With r²SCAN, we obtain for the (1 3 1) orthorhombic BaMg₁₀Al₂ surface (space group Fmmm) a surface energy of 0.8 J m-2.

With r²SCAN, we obtain for the (1 3 0) orthorhombic Bi₃GaO₆ surface (space group Cmc2₁) a surface energy of 0.4 J m-2.

With r²SCAN, we obtain for the (1 1 2) orthorhombic MnPt₆Zn₅ surface (space group Cmmm) a surface energy of 1.7 J m-2.

With r²SCAN, we obtain for the (11-20) surface of Hf3O (space group R-3c) a surface energy of 2.1 J m-2.

Calculations on the (1 0 1) tetragonal Fe₂ReAl surface (space group P4/mmm) with r²SCAN yield a surface energy of 2.9 J m-2.

With r²SCAN+rVV10, we obtain for the (130) surface of Mg2Cd3Se5 (space group Cmc21) a surface energy of 0.5 J m-2.

With r²SCAN+rVV10, we obtain for the (01-11) trigonal Co₂Ga₂Ge surface (space group P-3m1) (no spin) a surface energy of 1.7 J m-2.

With r²SCAN, we obtain for the (0 0 1) monoclinic NaCu₃Sb₂ surface (space group C2/m) a surface energy of 0.3 J m-2.

With r²SCAN+rVV10, we obtain for the (10-11) rhombohedral potassium niobate surface (remark: may be polar) a surface energy of 1.1 J m-2.

Calculations on the (1 3 0) orthorhombic YAlC surface (space group Cmcm) with vdW-DF3-opt2 yield a surface energy of 1.5 J m-2.

With r²SCAN, we obtain for the (10-12) hexagonal Ta₃AlC₂ surface (space group P6₃/mmc) a surface energy of 2.6 J m-2.

With r²SCAN+rVV10, we obtain for the (20-1) surface of AgHg2InSe4 (space group Cm) a surface energy of 0.3 J m-2.